In4YN5 [C2/m, #12] was studied in DFT (PBEsol), where its formation energy equals -0.2 eV/atom.